SevenNet-l3i5 (machine-learned potential) gives ScGa<sub>2</sub>AlO<sub>6</sub> in R3, no. 146 a Voigt–Reuss–Hill shear modulus of 84.32 GPa, a Young's modulus (Voigt–Reuss–Hill average) of 220.5 GPa, an elastic modulus C<sub>11</sub> of 335.3 GPa, an elastic modulus C<sub>12</sub> of 155.9 GPa, an elastic modulus C<sub>13</sub> of 111.4 GPa and an elastic modulus C<sub>33</sub> of 298.6 GPa. GGA-PBE predicts that a S-for-Cl substitution in β-cesium chloride (sublattice concentration 1/16) has a unit-cell parameter a of 7.083 Å, a mean distance between the dopant and its 6 nearest neighbours of 3.572 Å and a change in average atomic volume of 0.310 %. As measured, the (001) surface of Ni (Fm-3m) has a work function of 5.22 eV ((001) face). vdW-DF-cx gives fcc nickel(001) surface (7.0 Å thin film) a workfunction of 5.06 eV. vdW-DF gives Pt<sub>2</sub>GeSi(100) surface in Pmma, no. 51 (9.8 Å thin film) a N(E) within ~0.2 eV of E<sub>F</sub> of 0.175 states/eV per atom.